SrInSiH (P3m1) | r2SCAN meta-GGA | harmonic average of the effective mass of holes over crystal directions: 0.177 m₀
BaSrGa4O8 (P-31m) | r²SCAN+D3(BJ)-ATM (remark: doubtful) | harmonic average of the effective mass of holes over crystal directions: 3.134 m₀
Mg3Zn2Se2Te3 (R3m) | DFT (PBEsol) | harmonic average of the effective mass of holes over crystal directions: 0.295 m₀
LaBiAl2O6 (Imm2) | LAK (remark: doubtful) | harmonic average of the effective mass of holes over crystal directions: 1.483 m₀